At the r2SCAN+rVV10 level, an In(001) contact to monolayer antimonene shows an unrelaxed work of separation W$_{sep}$ of 0.416 J/m^2, a monolayer–substrate separation of 3.07 Å, a WF of the contact of 4.11 eV and a change in vacuum level upon adsorption of the 2D material of 0.0638 eV.